formula, symmetry, system, functional, remark, result
CaCo2SiPb, I4mm, -, r²SCAN, without LO-TO splitting, highest Γ-point phonon frequency 412 cm-1
Ba4SiGeO8, Pmn21, at 16 GPa, PET-OMat-S (machine-learned potential), -, V/N 14.5 Å³/atom
Sn2CGe, R3m, -, mBEEF, -, D(E) averaged from about 0.2 eV below to about 0.2 eV above EF 0.096 states/eV per atom
zinc tantalate, C2/m, -, r²SCAN, -, formation enthalpy -2.71 eV atom⁻¹
Au2MgBa, R-3m, -, r²SCAN, -, cell parameter a 4.718 Å; unit-cell parameter c 16.79 Å; ρ 8.553 g/cm3; average nearest-neighbor distance 2.942 Å
AlAg2Ti, Fm-3m, -, MACE-MPA-0 (machine-learned potential), -, softest optical mode frequency at q = 0 (negative if unstable) 105.6 cm-1
TiHfMg2O6, R3, -, PBEsol, -, V/N 10.8 Å³/atom
Sc3AlN4, Pmmn, -, WC, -, theoretical bandgap 0.20 eV
Sr2AsBr, R-3m, +1.2% biaxial strain in the (0001) plane, PBE0, -, theoretical smallest direct gap 2.716 eV
Ca6GeO8, Fm-3m, -, AM05, -, theoretical bandgap 2.80 eV
Li4Rb2KCsTe4, I4mm, -, HLE16, -, ε∞ (isotropic average) 3.552; long-wavelength index of refraction (isotropic average) 1.885; Δn (ne − no) -0.076
GeSi5C2, R3m, -, r²SCAN+SOC, -, formation enthalpy 0.32 eV atom⁻¹